Ta6Mo5Co (space group No. 71) by r2SCAN+rVV10 → volume 16 Å^3/atom
scheelite zirconium orthogermanate by hybrid DFT (HSE06) → formation enthalpy -2.7 eV atom⁻¹
LaLuO3 (space group Pnma) by hybrid DFT (HSE06) → strong optical absorption onset E_onset at 10 μm⁻¹ 6.814 eV, spectral reflectance at 589 nm 11.89 %, real refractive index (589 nm) 2.053, extinction coefficient k at 589 nm 0.000, real refractive index (193 nm) 2.615, extinction coefficient k at 193 nm 0.001
ordered InP0.375As0.125Sb0.5 (space group No. 6), neutral In-site vacancy (V_In) (site 7 of 8), 32-atom cell by DFT (PBEsol) → theoretical energy gap between occupied and unoccupied states 0.000 eV
Cu3GeO4, slab cut parallel to the (010) plane, about 11 Å thick (on the ordered crystal's own axes), with Se for the outermost O by HSE12s (remark: doubtful: this k-mesh is coarse for a metal) → WF 5.3 eV
Ag2CuAl4 (space group No. 44), neutral Al-site vacancy (V_Al) (next to 2 Ag and 10 Al), 35-atom cell, from the pure elements by hybrid DFT (HSE06) (remark: doubtful: it includes the strain energy of another functional's geometry) → formation energy 0.4 eV
Sr4Li3AgTe4F4 (space group No. 121) by DFT (r2SCAN) → formation enthalpy -2.5 eV atom⁻¹
Cu4BeZnGe2Se6Te2 (space group No. 6) by PET-MAD-S 1.6 (machine-learned potential) → B_0 61 GPa